Calculated properties

[r2SCAN meta-GGA] CaPd2P2 [P4/mmm]: number of electrons in occupied 4d states per Pd atom = 9.3, occupied Pd 4d band centre relative to E_F = -3.62 eV, number of electrons in occupied 3p states per P atom = 3.8, occupied P 3p band centre relative to E_F = -4.76 eV
[r²SCAN+rVV10] orthorhombic Ba2Ac2S5 [#64]: number of electrons in occupied 5p states per Ba atom = 6.0, VBM-referenced center of mass of the occupied Ba 5p partial DOS = -12.03 eV, number of electrons in occupied 6d states per Ac atom = 1.8, number of electrons in occupied 5f states per Ac atom = 0.5, VBM-referenced center of mass of the occupied Ac 5f partial DOS = -2.30 eV, number of electrons in occupied 3p states per S atom = 4.9
[r²SCAN+rVV10] tetragonal PuIF [#129]: number of electrons in occupied 6d states per Pu atom = 1.1, occupied Pu 6d band centre relative to E_F = -6.01 eV, number of electrons in occupied 5f states per Pu atom = 5.9, occupied Pu 5f band centre relative to E_F = -0.45 eV, number of electrons in occupied 5p states per I atom = 5.1, occupied I 5p band centre relative to E_F = -5.17 eV
[r2SCAN meta-GGA] BaZnAlSi2 [I-4m2]: number of electrons in occupied 3p states per Si atom = 3.5, occupied Si 3p band centre relative to E_F = -3.56 eV